DFT results

Compound	Symmetry	Case	Method	Result	expt.
orthorhombic magnesium silicon nitride	Pna21, #33	(010) surface, film 16.2 angstroms in thickness	r2SCAN meta-GGA	E_vac − E_VBM 5.66 eV	-
trigonal ordered NiSe0.5S0.5	P3m1, #156	point defect B(S), 1 in every 9 substituted	GGA-PBEsol	energy of substitution 0.93 eV	-
monoclinic Co1 Ni3 Si4	P21/m, #11	(100) surface, film 7.7 angstroms in thickness	vdW-DF-cx	work function φ 5.15 eV	-
cubic indium nitride (InN)	F-43m, #216	(110) surface, film 8.9 angstroms in thickness	PBE+rVV10L	electron affinity χ 4.77 eV	InN (P63mc): electron affinity = 5.8 eV (approximate)